Computed values

| Compound | Symmetry | Theory | Longitudinal sound speed in the polycrystalline material [km s⁻¹] | Polycrystalline shear wave velocity [km s⁻¹] | Debye temperature Θ_D from the average sound velocity [K] |
|---|---|---|---|---|---|
| CdMg₂O₆Zn₃ | P31m | GGA-PBEsol | 5.929 | 2.720 | 394.0 |
| AsGaIn₄Sb₄ | Imm2 | SevenNet-0 (machine-learned potential) | 3.208 | 1.564 | 161.9 |